DFT results

Ca2ScPd4Ge3 (space group No. 115)
functional: PBEsol
DOS within ~0.2 eV of E_F: 0.525 states/eV per atom
Voigt–Reuss–Hill shear modulus: 29.16 GPa
isotropic Young's modulus in the Voigt–Reuss–Hill (VRH) scheme: 79.64 GPa
second-order elastic constant C11: 126.1 GPa
second-order elastic constant C12: 66.48 GPa
second-order elastic constant C13: 93.30 GPa

BaMnCO3F2 (space group No. 176), spins ferromagnetic
functional: LDA
remark: doubtful: it includes the strain energy of another functional's geometry
ΔE_f: -2.6 eV/atom

Sr2FePbO6 (space group No. 87)
functional: HSE06
remark: not the ground state
calculated band gap: 0.0 eV

ZnMnAsO (space group No. 129), spins up-up-down-down
functional: LDA
net magnetization: 0.0 μB/atom